Computed values

formula  symmetry  theory  result
Ag4IrMg5  P4/mmm, tetragonal  DFT (r2SCAN)  distance between the nearest magnesium and iridium atoms 2.69 angstrom; distance between the nearest magnesium and silver atoms 2.85 angstrom
InRu6Nb5  P2/m, monoclinic  DFT (r2SCAN)  density of states at the Fermi level 0.82 per eV per atom
RbK4I5  I4/mmm  r2SCAN+rVV10  n-type DOS effective mass 0.34 mₑ; conduction band effective density of states Nc at 300 K 4.9e+18 cm⁻³; energy of the next conduction band above the lowest one 0.49 eV; effective mass of holes 2.8 mₑ; density-of-states mass md* for holes 4.3 mₑ; Nv at 300 K 2.3e+20 cm⁻³
MnN2F4  C2/m  r2SCAN+U+rVV10  n-type DOS effective mass 14 mₑ; conduction band effective density of states Nc at 300 K 1.4e+21 cm⁻³; energy separation to the next conduction band of the same spin 1.97 eV; spin splitting between the conduction band edges 1.36 eV; effective mass of holes 6.7 mₑ; density-of-states mass md* for holes 5.9 mₑ
K4ReO4  C2/m  DFT (r2SCAN)  effective mass of electrons 13.00 mₑ
OsRuAcSi2  I-4m2, tetragonal  DFT (r2SCAN)  average volume per atom 19 Å3/atom
PaCe2Cs2S6  C2/m, monoclinic  hybrid DFT (HSE06)  calculated Eg^dir 1.97 eV
Rh3MnK3S8  R-3m, rhombohedral  DFT (r2SCAN)  energy above hull (E_hull) 9 meV per atom; cohesive energy of the solid 3.98 eV per atom; theoretical density 3.87 g/cm^3
BaSi6ON8  Imm2, orthorhombic  GW (G₀W₀@r2SCAN)  calculated Eg^dir 6.52 eV; renormalisation factor Z at the valence-band maximum 0.80; Z_CBM 0.84; calculated band gap including spin-orbit coupling 6.43 eV; calculated smallest direct gap including spin–orbit coupling (SOC) 6.52 eV
CrPaSi2O8  I-4m2  r2SCAN+U  calculated Eg^dir 1.74 eV; calculated band gap including spin-orbit coupling 1.67 eV
RhNb8Ti2  C2/m, monoclinic  DFT (r2SCAN)  average volume per atom 17 Å3/atom
AlMnTeO6  C2/c, monoclinic  r2SCAN+U  average volume per atom 10 Å3/atom
In2CaGe  P4/mmm, tetragonal  DFT (r2SCAN)  width of the hyperbolic region 0.00 eV; mean interband ε″ (800–2500 nm) 28
Sc3SiN  Pm-3m  DFT (r2SCAN)  average atomic basin volume of scandium from Bader analysis 11.3 Å³; average atomic basin volume of silicon from Bader analysis 33.7 Å³; average atomic basin volume of nitrogen from Bader analysis 13.7 Å³
Mg6PtBi2  P-62m  DFT (r2SCAN)  reflectivity at 450 nm 55 %; reflectivity at 550 nm 57 %; reflectivity at 633 nm 53 %; reflectivity at 650 nm 52 %
Cu3Pd2  C2/m, monoclinic  DFT (r2SCAN)  bulk modulus B 171 GPa